With HSE06, we obtain for a regular Si atom (as a self-trapping site) near the interface of SiO2 on Si3N4 (0.8 Å into the amorphous SiO2 from interface 2, at a site bonded to 1 N + 3 O) (remark: one site in one model; one charge is only metastable; this method missed its lab check) a vertical level above valence band of amorphous Si3N4 (charge -1 to 0) of 2.09 eV, a relaxation energy after the vertical transition (charge -1 to 0) of 2.57 eV and a mass-weighted displacement ΔQ between the charge states (0/-1) of 5.2 amu^½ Å.